compound & symmetry & system & functional & remark & result \\
\hline
CaTaO3 & I4/mcm, #140 & in the unit cell of SrTaO3 & r2SCAN & - & average DOS within approximately ±0.4 eV of the Fermi level 0.297 states/eV per atom \\
Os2PO5 & I41/amd & -2% uniaxial strain along [001] & PBEsol & - & average DOS within approximately ±0.4 eV of the Fermi level 0.122 states/eV per atom; σ_uniaxial (tensile > 0) -2.708 GPa \\
ordered Cs0.5Rb1.5PF5 & Pmm2, #25 & - & LDA & - & atomic volume 18.0 Å³ per atom \\
ordered In0.5Ga0.5As & P3m1, #156 & +1.6% (10-10) biaxial strain & r2SCAN & - & lattice constant c 20.94 Å; calculated density 5.302 g/cm3; mean nearest-neighbor separation 2.543 Å; shortest center-to-vertex distance in the In coordination polyhedron 2.602 Å; distance from In to its farthest first-shell neighbor 2.678 Å; lattice strain perpendicular to the (10-10) planes -0.977 % \\
ScTi3Bi2P2 & P3m1, #156 & P3m1-ordered, unlike-pair fraction 26% & r2SCAN & doubtful: a label or description may not fit the structure that was computed & E_form -0.94 eV/atom \\
Cr2Fe3Ni4 & C2/m, #12 & - & PBEsol & doubtful & mean bond length between the Cr site and its 12 nearest neighbours 2.468 Å \\
Ga6AsP5 & C222, #21 & -1.6% axial strain in the [010] direction & r2SCAN & - & atomic volume 20.5 Å³ per atom \\
NiF3 & R-3, #148 & - & PBEsol+SOC & - & net spin moment 0.25 μB/atom \\
TiMnFe4 & F-43m, #216 & +3.38% shear, axes [001] and [110] & MS0 & doubtful & theoretical energy band gap 0.00 eV \\
Hf5Ga4 & P63/mcm, #193 & in the unit cell of Hf5Al4 & PBEsol & - & average DOS within approximately ±0.4 eV of the Fermi level 0.869 states/eV per atom; arithmetic mean of the Voigt and Reuss shear moduli 29.78 GPa; Hill Young's modulus EH 82.12 GPa; elastic stiffness c11 200.4 GPa; elastic stiffness c12 94.92 GPa; elastic stiffness c13 60.13 GPa \\
La2AlLuO6 & Pm, #6 & +2% axial strain along [001] at fixed cross-section & WC & - & theoretical energy band gap 3.37 eV \\
Co7Si & Fm-3m & - & optB86b-vdW & doubtful: it includes the strain energy of another functional's geometry & E_form -0.11 eV/atom \\
Cs2CrClBr5 & I4mm & -1.2% biaxial strain in the (001) plane & r2SCAN & - & cell length a 7.139 Å; lattice constant c 11.61 Å; calculated density 4.224 g/cm3; mean nearest-neighbor separation 2.707 Å; shortest center-to-vertex distance in the Cr coordination polyhedron 2.340 Å; distance from Cr to its farthest first-shell neighbor 2.524 Å \\
MnCo2Pt8 & C2/m & - & PET-OMat-S (machine-learned potential) & - & atomic volume 14.7 Å³ per atom \\
ordered CdAl1.5Ga0.5Se4 & C2, #5 & - & mBEEF & - & theoretical energy band gap 2.71 eV \\
ZnPb4SeTe4 & Imm2 & - & HSE06 & - & theoretical direct gap Eg,dir 1.090 eV \\